Simulation summary

| compound | symmetry | system | theory | remark | result |
|---|---|---|---|---|---|
| monoclinic Ga3AlN3P | Pm, monoclinic | substitutional Zn impurity at the Ga site (site 1 of 3), 1 out of 12 | DFT-PBEsol | doubtful | net μ_spin per cell 0.259 Bohr magnetons; maximum site-projected spin moment 0.035 Bohr magnetons |
| triclinic Ti2PdS6 | P-1, triclinic | nanosheet, 1-layer | MS-B86bl | doubtful: it includes the strain energy of another functional's geometry | enthalpy of formation -0.84 eV atom⁻¹ |
| tetragonal K2PtH4 | P42/mnm, tetragonal | (100) surface plane, 13.9 Å thick | DFT (LDA) | - | E_vac − E_CBM 2.14 eV |
| BaPt4Al4 | I4/m | - | r2SCAN+SOC | - | cell volume per atom 19.7 Å^3/atom |
| tetragonal Rb4IrO4 | I4/m, tetragonal | - | DFT-PBEsol | not the ground state; doubtful: the gap is so narrow that the bands may be inverted | hole effective mass (harmonic mean over directions) 4.649 m0 |
| trigonal NbCoP | P31m, trigonal | neutral Nb monovacancy, 27-atom supercell, elemental reference states | DFT-r2SCAN | - | formation energy E_f 1.54 eV |
| In3P2As | C2 | - | PET-OMAD-S (machine-learned potential) | - | Debye temperature (elastic) 269.4 K |
| monoclinic CaAl2O4 | P21/m, monoclinic | substitutional Ce impurity at the Ca site, 1 out of 4 | PET-OMat-S+D3(BJ) (machine-learned potential) | - | substitution energy 1.86 eV |
| TlSe-type KInS2 | - | (100) surface plane, 15.4 Å thick | DFT-HSE06 | - | E_surf 0.19 J/m^2 |
| rock-salt HfC | - | substitutional Al impurity at the Hf site, 1 out of 16 | DFT-PBEsol | - | DOS within ~0.4 eV of EF 0.191 states/eV per atom |
| SrPtAgGa2 | P4/nmm | (100) surface, 6.6 Å film | DFT-PBEsol | - | E_surf 0.98 J/m^2 |
| monoclinic SnH2F2 | P21, monoclinic | substitutional Ga impurity at the Sn site, 1 out of 6 | DFT-PBEsol | - | calculated largest spacing between adjacent energy levels near the Fermi level 1.576 eV; calculated highest occupied to lowest unoccupied eigenvalue gap 0.771 eV |